a N3≡Ga• dangling bond near the Si₃N₄/Al₀.₂₅Ga₀.₇₅N polar-face interfaces (interface 1: metal-face Al₀.₂₅Ga₀.₇₅N(0001)/Si₃N₄, 0.6 Å into Al₀.₂₅Ga₀.₇₅N) was studied in HSE06 (remark: one site in one model; a metastable level; the defect moves or rebonds away from this site; this method failed its lab check on Si and SiC), where its thermodynamic charge transition level ε(0/-1) referenced to the Al₀.₂₅Ga₀.₇₅N valence band maximum equals 2.43 eV, its thermodynamic transition level (0/-1), energy below the conduction band edge of Al₀.₂₅Ga₀.₇₅N equals 1.29 eV, its defect level (0/-1) above E_V of a-Si₃N₄ equals 1.69 eV and its conduction band minimum of amorphous Si₃N₄ minus the (0/-1) charge transition level equals 2.75 eV.
interstitial H near the interface of Al2O3 on Al0.25Ga0.75N(0001) (5.0 Å into the amorphous Al2O3 from interface 1, the Ga face, (0001), of Al0.25Ga0.75N against Al2O3, bonded to 1 O at charge +1, bonded to 2 Al at charge -1) was studied in HSE06 (remark: one site in one model; a metastable level; the H stays a proton, with its electrons on the stack's own atoms; its depth differs with its charge; this method missed its lab check), where its thermodynamic charge transition level ε(0/-1) referenced to the Al₀.₂₅Ga₀.₇₅N valence band maximum equals 1.56 eV, its thermodynamic transition level (0/-1), energy below the conduction band edge of Al₀.₂₅Ga₀.₇₅N equals 2.15 eV, its defect level (0/-1) above E_V of a-Al₂O₃ equals 2.19 eV and its conduction band minimum of amorphous Al₂O₃ minus the (0/-1) charge transition level equals 3.25 eV.